| crystal | symmetry | system | functional | remark | smallest-magnitude principal value of the ⁶⁹Ga hyperfine tensor [MHz] | middle principal value of A(⁶⁹Ga) by magnitude [MHz] | ⁶⁹Ga A-tensor eigenvalue of largest magnitude [MHz] |
|---|---|---|---|---|---|---|---|
| beta-Ga2O3 | C2/m | Li on Ga's site next to Zn on Ga's site, charge 0, spin 1/2, on the Ga site with 4 O at a mean 1.84 Å and the Ga site with 4 O at a mean 1.84 Å, about C1 symmetry, nucleus: Ga with 4 O at 1.83 to 1.86 Å, 3.2 Å from the atom with the most spin | hybrid DFT (HSE06) | the isotropic part lacks core polarization | -39.8 | -41.2 | -42.4 |